First-principles data

1. amorphous phase of MgSiO₃, reaction Mg-O + NH3 → Mg-NH2 + H-O of one molecule with one Mg-O bond, at one 1.97 Å bond picked for a low transition state, with the attacked Mg bonded to 4 O, and the leaving O to 1 Si and 2 Mg at angles of 91° and 141° to the bond: transition-state theory on r²SCAN+rVV10 (remark: not checked against measurements; a learned potential made the glass; other bonds change too; the attacked bond doesn't fully break; no tunnelling or back reaction) log10 of the attempt frequency in s⁻¹ at 25 °C, including the zero-point energy factor 13.5, log10 of the attempt frequency in s⁻¹ at 400 °C, including the zero-point energy factor 13.2, log10 of the attempt frequency in s⁻¹ at 900 °C, including the zero-point energy factor 13.2